Simulation summary

## BaGaSbF(1 0 0) (space group P4/nmm, tetragonal), slab thickness = 7.2 Å
r2SCAN results
remark: doubtful
density of states within about 0.2 eV of the Fermi energy: 0.223 states/eV per atom